MgZr$_{2}$In (Fmmm) was studied in MACE-MPA-0 (machine-learned potential) (remark: doubtful: the cell and its end members may not have kept one structure), where its energy of mixing from MgZr3 and MgIn3 in the I4/mmm structure equals -189.3 meV/atom.